Simulation summary

When Sc₄Zn₃Ga [R3̄m, rhombohedral] is calculated with DFT-HSE06 (remark: doubtful: it includes the strain energy of another functional's geometry), the formation energy per atom is -0.48 eV atom⁻¹.

We ran DFT (LDA) on Ag3VTe4 [P-43m] and found that its B_0 is 25 GPa.